Calculated properties

Within PBEsol+D3(BJ), CaCuAuSiSe4 [C2] (remark: doubtful: it relaxed to a cell whose proportions differ from the given one's by over 8%) is found to have a formation energy referenced to the I222 phases of CaAu2SiSe4 and CaCu2SiSe4 of 0.936 meV atom⁻¹.